Crystal & System & Method & Remark & Result \\
\hline
clean W(110) surface & reaction [I]* + MoCl5 → Cl* + [I]MoCl4* at a full inhibitor layer of iodoethane (bound by EtI → C2H4* + I* + ½ H2; 2.7 per nm²), 1.48 nm² cell & optB88-vdW//r²SCAN+rVV10 & not checked against measurements & reaction energy with the products still adsorbed, referenced to the separated reactants -1.25 eV; ΔE, separated reactants → separated products 1.02 eV \\
elementary step SiBrCl₂* + * → SiCl₂* + Br* on Mo₅Si₃(110) with Si termination & - & r²SCAN+rVV10//rev-vdW-DF2 & not checked against measurements & ΔE_rxn (species adsorbed separately) -1.03 eV \\
bond scission in CH₃Cl* yielding CH₃* + Cl* on Si-terminated TiSi(210) (axes chosen so that b < c < a) & - & RPBE//rev-vdW-DF2 & not checked against measurements & ΔE_rxn (species adsorbed separately) -0.95 eV \\
elementary step C₂H₆* → 2CH₃* on HfN(100) (Hf/N-terminated) & - & RPBE//rev-vdW-DF2 & not checked against measurements; the program warned about an electronic state & ΔE_rxn (species adsorbed separately) -0.60 eV \\
clean Ge(001)-(2×1) apart from the reaction site & reaction BH2* → BH* + H* (decomposition of an adsorbed fragment; the group's H moves to a surface Ge atom that is three or more bonds from its site, and its B atom bonds to a surface Ge atom that is two bonds from its site) at the two atoms of one dimer (Ge-BH2 and Ge-H), 2.56 nm² cell & HSE06-D3(BJ)//r²SCAN+rVV10 & not checked against measurements; the surface rearranged as it relaxed & reaction energy to the product at the most stable site found 0.15 eV \\
cleavage of the bond between Al and CH₃CH(CH₂)CH₃ in CpAl(CH₃CH(CH₂)CH₃)2* yielding CpAl(CH₃CH(CH₂)CH₃)* + CH₃CH(CH₂)CH₃* on the Al/Co-terminated CoAl(110) slab & - & RPBE//rev-vdW-DF2 & this method puts whole depositions too far uphill; the program warned about an electronic state & ΔE_rxn (species adsorbed separately) -0.74 eV \\
chlorine-covered germanium (001) 2×1 surface & reaction SiCl2(g) + Cl* → SiCl3* (insertion in a surface bond) at a surface Sn atom next to Ge, 2.56 nm² cell & ωB97M-V//r²SCAN+rVV10 & not checked against measurements & reaction energy relative to the separated reactants -2.02 eV \\
the reaction SiHCH3* → CH3* + SiH* on Si-terminated hexagonal MoSi2(10-11) & - & r²SCAN+rVV10//rev-vdW-DF2 & not checked against measurements & ΔE_rxn (species adsorbed separately) -0.29 eV \\
dehydrated amorphous SiO₂ with 1.4 free OH groups per nm² and strained, exposed Si atoms & reaction SiMe3(NMe2) → SiMe3* + NMe2* (opening one of the surface's Si-O bonds; SiMe3(NMe2) = (dimethylamino)trimethylsilane), 1.45 nm² cell & r²SCAN+rVV10 & not checked against measurements; one patch of a glass that a learned potential made; the slab has a lower form & reaction energy with the products still adsorbed, referenced to the separated reactants -3.64 eV \\
TiCl₃* → TiCl₂* + Cl* on the Si-terminated C54-TiSi₂(111) surface & - & optB88-vdW//rev-vdW-DF2 & this method puts whole depositions too far uphill & ΔE_rxn (species adsorbed separately) 0.16 eV \\
reaction cod* + O* → cyclo[CCH2CH2CHCHCH2CH2CH]* + OH* on Rh(211) & cod: 1,5-cyclooctadiene & optB88-vdW//rev-vdW-DF2 & not checked against measurements & ΔE_rxn (species adsorbed separately) -0.19 eV \\
the reaction SiH2Cl* → SiH2* + Cl* on Co/Si-terminated CoSi(100) & - & optB88-vdW//rev-vdW-DF2 & not checked against measurements & ΔE_rxn (species adsorbed separately) 0.16 eV \\
amorphous Si3N4 with 4.3 NH2 and 4.3 NH per nm² & reaction [C4H10O3Si]H* + HfCp(NMe2)3 → [C4H10O3Si]Hf(C5H5)(NMe2)2* + HNMe2 (HfCp(NMe2)3 = (cyclopentadienyl)tris(dimethylamido)hafnium) at a full inhibitor layer of butyltrihydroxysilane (bound by Si(nBu)(OH)3 + NH2* → SiC4H11O3* + NH3; 3.4 per nm²), 1.16 nm² cell & HSE06-D3(BJ)//r²SCAN+rVV10 & not checked against measurements; its edge-sharing tetrahedra may be unusually reactive; one patch of a glass that a learned potential made; the separated products may be too high; the slab has a lower form & ΔE, separated reactants → separated products -0.60 eV \\
reaction Ni(dmap)* → Ni(CH3N(CH3)CH2C(CH3)O)* + H* on Si-terminated NiSi2(111) & dmap: 1-dimethylamino-2-propoxide & RPBE//rev-vdW-DF2 & this method puts whole depositions too far uphill & ΔE_rxn (species adsorbed separately) 0.79 eV \\
reaction Ru(cyclo[CCHCHCHCH])(Cp)* → Ru(Cp)* + cyclo[CCHCHCHCH]* on Ru(10-11) & - & r²SCAN+rVV10//rev-vdW-DF2 & this method puts whole depositions too far uphill & ΔE_rxn (species adsorbed separately) -0.06 eV \\
elementary step AlFI* → AlI* + F* at the Al/Rh-terminated (110) surface of RhAl & - & optB88-vdW//rev-vdW-DF2 & this method puts whole depositions too far uphill; a pose with a barely broken bond is lower & ΔE_rxn (species adsorbed separately) 0.71 eV \\
the reaction IrH(PF3)4* → IrH(PF3)3* + PF3* on Si-terminated IrSi(011) (axes b < a < c) & - & RPBE//rev-vdW-DF2 & this method puts whole depositions too far uphill & ΔE_rxn (species adsorbed separately) -1.73 eV \\
amorphous InGaZnO4 & reaction In-O + H2O → In-OH + H-O of one molecule with one In-O bond, lowest found in a search over such bonds & PBE0-D3(BJ) on r²SCAN+rVV10 geometries & the same calculation in r2SCAN+rVV10 missed its lab check on reaction energies; a learned potential made the glass; the search is unsure in glasses with a metal; the attacked bond doesn't fully break & ΔE_rxn (vs. free molecule + empty glass, negative = favourable) -0.65 eV \\
Si(100)-2×1:H, with a single H on every dimer atom & reaction Si-H* + SiH3(NSi2H6) → Si-SiH3* + disilazane, 1.18 nm² cell & r²SCAN+rVV10 & not checked against measurements & reaction energy with the products still adsorbed, referenced to the separated reactants -0.04 eV; ΔE, separated reactants → separated products 0.24 eV; reaction energy for desorption of the gaseous product 0.28 eV \\
reaction Mo(CH2CHCH2)(Cp)* → Mo(Cp)* + CH2CHCH2* on Mo(111) & - & optB88-vdW//rev-vdW-DF2 & this method puts whole depositions too far uphill & ΔE_rxn (species adsorbed separately) -0.62 eV \\
elementary step SiH₃I* → SiH₃* + I* at the Si/Ti-terminated (0001) surface of Ti₅Si₃ & - & RPBE//rev-vdW-DF2 & not checked against measurements; its magnetic state may differ from rev-vdW-DF2's; the program warned about an electronic state; an adsorbate has partly split & ΔE_rxn (species adsorbed separately) -1.36 eV \\
reaction Zn(Me-amd)(C2H5)* → Zn(Me-amd)* + C2H5* on Ir(111) & Me-amd: N,N'-dimethylacetamidinate & r²SCAN+rVV10//rev-vdW-DF2 & this method puts whole depositions too far uphill & ΔE_rxn (species adsorbed separately) -0.45 eV \\
amorphous Al₂O₃ with 7.2 OH/nm² & reaction OH* + HexSH → C6H13S* + H2O (HexSH = hexanethiol), 1.11 nm² cell & HSE06-D3(BJ)//r²SCAN+rVV10 & not checked against measurements; one patch of a glass that a learned potential made; the product isn't quite the equation's; the slab has a lower form & ΔE, separated reactants → separated products -0.39 eV \\
hydroxylated m-ZrO₂(-111) with 4.5 bridging OH/nm² & reaction [C2H5O]* + HfCl4 → Cl* + [C2H5O]HfCl3* at a full inhibitor layer of ethanol (bound by EtOH + OH* → C2H5O* + H2O; 4.5 per nm²), 1.33 nm² cell & HSE06-D3(BJ)//r²SCAN+rVV10 & not checked against measurements; other bonds change too; the separated products may be too high & ΔE, separated reactants → separated products -0.34 eV \\